When adsorbed BH2OC(CH3)(CHC(CH3)(O)) on Mo(111) is calculated with detailed balance with unit sticking on r2SCAN+rVV10//rev-vdW-DF2 (remark: the same calculation in rev-vdW-DF2 missed its lab check on binding energies), the log10 of the thermal desorption rate constant k_des in s⁻¹ at 200 °C is -19.4, the log10 of the thermal desorption rate constant k_des in s⁻¹ at 300 °C is -12.7 and the log10 of the thermal desorption rate constant k_des in s⁻¹ at 400 °C is -8.1. When a 4-atom Ni cluster on a free monolayer of MoS2, with one top S in 16 missing (lowest flat-lying form) is calculated with r2SCAN+rVV10, the minimum intra-cluster Ni-Ni bond length is 2.40 Å, the shortest distance to a surface S atom is 2.08 Å, the Q_Bader of the cluster is 0.39 e, the cluster net spin magnetic moment from Hirshfeld analysis is 0.0 μ_B and the E_adh (vs. isolated cluster at its as-adsorbed geometry, positive if bound) is 7.99 eV.